First-principles data

Crystal & Case & Method & Remark & Percolation barrier for permeation through the glass, measured from the free gas [eV] & Activation energy for diffusion, from the most stable site to the top of the easiest path through the glass [eV] \\
\hline
amorphous SiO2 & one HF molecule, at one cell's bottleneck, in a ring of 9 Si and 9 O atoms, centred 2.19 Å from the nearest atom of the undisturbed glass, closest contact H to O 1.76 Å & rev-vdW-DF2 on r2SCAN+rVV10 geometries & not checked against measurements; a learned potential made the glass & 0.22 & 0.67 \\